DFT results

Ba2CsBr5 [P2_1/c], at 300 K / r²SCAN+rVV10 / 100 × F_cubic/F_harmonic at classical thermal displacements 25 / percentage share of four-phonon interactions in the scattering of heat-conducting phonons 13 / coherences' conductivity κC as a percentage of total lattice thermal conductivity 39
AlAg2Te3 [Cc], at 300 K / r²SCAN+rVV10 / 100 × F_cubic/F_harmonic at classical thermal displacements 26 / percentage share of four-phonon interactions in the scattering of heat-conducting phonons 27
Te [R-3], at 300 K / r²SCAN+rVV10 / 100 × F_cubic/F_harmonic at classical thermal displacements 21 / percentage share of four-phonon interactions in the scattering of heat-conducting phonons 9 / coherences' conductivity κC as a percentage of total lattice thermal conductivity 7
Zn2MgS3 [Cmc2_1], at 600 K / r2SCAN meta-GGA / 100 × F_cubic/F_harmonic at classical thermal displacements 29 / percentage share of four-phonon interactions in the scattering of heat-conducting phonons 18 / coherences' conductivity κC as a percentage of total lattice thermal conductivity 3
Mg2GeS4 [I-42m], at 600 K / r2SCAN meta-GGA / 100 × F_cubic/F_harmonic at classical thermal displacements 26 / percentage share of four-phonon interactions in the scattering of heat-conducting phonons 19 / coherences' conductivity κC as a percentage of total lattice thermal conductivity 7
BiLaBa3S6 [R-3c], at 300 K / r²SCAN+rVV10 / 100 × F_cubic/F_harmonic at classical thermal displacements 18 / percentage share of four-phonon interactions in the scattering of heat-conducting phonons 5 / coherences' conductivity κC as a percentage of total lattice thermal conductivity 18
Y-211 (CuY2BaO5), at 600 K / r2SCAN meta-GGA / 100 × F_cubic/F_harmonic at classical thermal displacements 20 / percentage share of four-phonon interactions in the scattering of heat-conducting phonons 11 / coherences' conductivity κC as a percentage of total lattice thermal conductivity 31
AlCuP2Se6 [R3], at 600 K / r²SCAN+rVV10 / 100 × F_cubic/F_harmonic at classical thermal displacements 24 / percentage share of four-phonon interactions in the scattering of heat-conducting phonons 24 / coherences' conductivity κC as a percentage of total lattice thermal conductivity 17
MnY2S4 [Fd-3m], at 600 K / r2SCAN meta-GGA / 100 × F_cubic/F_harmonic at classical thermal displacements 27 / percentage share of four-phonon interactions in the scattering of heat-conducting phonons 14 / coherences' conductivity κC as a percentage of total lattice thermal conductivity 7
TlBS2 [R-3m], at 600 K / r2SCAN meta-GGA / 100 × F_cubic/F_harmonic at classical thermal displacements 23 / percentage share of four-phonon interactions in the scattering of heat-conducting phonons 26 / coherences' conductivity κC as a percentage of total lattice thermal conductivity 54
SnCrSe3 [P2_1/m], at 300 K / r²SCAN+rVV10 / 100 × F_cubic/F_harmonic at classical thermal displacements 19 / percentage share of four-phonon interactions in the scattering of heat-conducting phonons 9 / coherences' conductivity κC as a percentage of total lattice thermal conductivity 2
m-GaTe, at 600 K / r²SCAN+rVV10 / 100 × F_cubic/F_harmonic at classical thermal displacements 26 / percentage share of four-phonon interactions in the scattering of heat-conducting phonons 15 / coherences' conductivity κC as a percentage of total lattice thermal conductivity 3